First-principles data

Formula  Symmetry  System  Functional  Remark  Result  measured
Al3AsSb2  Pmm2, orthorhombic  -  PBEsol  -  formation enthalpy -0.20 eV/atom  -
Cu2Lu2Sr2Se3S3  Cm, monoclinic  -  r²SCAN+SOC  -  m_h* (harmonic average over directions) 0.569 m_0; E_mix (ref. SrLuCuSe3 and SrLuCuS3, both Cmcm) 3.656 meV atom⁻¹  -
IrNaCs2Cl6  Fm-3m, cubic  -  LDA  -  linear birefringence (e-ray index minus o-ray index) 0.000  -
BaB2SnO6  R-3  -  r2SCAN  doubtful  average nearest-neighbor distance at the 6-coordinate Sn site 2.051 Å  -
A15 Nb3Te  -  -  r2SCAN  -  ν (Hill average) 0.277; v_L (polycrystal) 5.737 km s⁻¹; polycrystalline transverse sound velocity 3.186 km s⁻¹; θ_D from the mean sound velocity 401.0 K  -
Zn3CdO4  R-3m, rhombohedral  -  PET-OMat-S (machine-learned potential)  -  bulk modulus B 151 GPa  -
CuO  P42/mmc  -2.4% uniaxial strain along [100]  r2SCAN  -  cell length c 5.158 Å; ρ_calc 6.228 g/cm^3; average nearest-neighbor distance ⟨d_NN⟩ 1.923 Å; smallest first-neighbour distance of copper 1.918 Å; maximum distance from Cu to its first-shell neighbors 1.939 Å; ⟨ε_⊥⟩ 0.612 %  unstrained CuO (monoclinic, C2/c): density = 6.4 g/cm³ (298 K)
PdAu  P-6m2, hexagonal  -  LDA  -  mean atomic volume 15.5 Å³ per atom  -